Calculated properties

We ran HSE06 on Cl substituting for N (Cl_{N}) in aluminum nitride (AlN) (charge +1, spin 1/2, about Cs symmetry, nucleus: Al with 4 N at 1.85 to 1.92 Å, 4.84 Å from the atom with the most spin) (remark: the isotropic part lacks core polarization) and found that its isotropic hyperfine parameter a for ²⁷Al is 22.6 MHz and its ²⁷Al anisotropic hyperfine constant b (A∥ = a + 2b) is 1.19 MHz.
We ran DD-PBE0 on HSE06 geometries on Cu substituting for Al (Cu_{Al}) in alpha-alumina in #167 (charge 0, spin 1, about C3 symmetry, nucleus: Al with 6 O at 1.86 to 1.97 Å, 2.79 Å from the atom with the most spin, mean of 3 alike) (remark: the isotropic part lacks core polarization) and found that its isotropic hyperfine parameter a for ²⁷Al is -4.01 MHz and its ²⁷Al anisotropic hyperfine constant b (A∥ = a + 2b) is 0.63 MHz.